Task: estimate the r²SCAN result for LiCoIrSi (R3̄m) (m/n superlattice, m = 2, n = 2).
Answer: mass per unit volume 10.75 g/cm³, average nearest-neighbor distance 2.364 angstrom, a 3.960 angstrom, unit-cell parameter c 19.53 angstrom, mean nearest-neighbour (NN) distance of cobalt for a coordination number of 8 2.410 angstrom and mean nearest-neighbour (NN) distance of iridium for a coordination number of 8 2.451 angstrom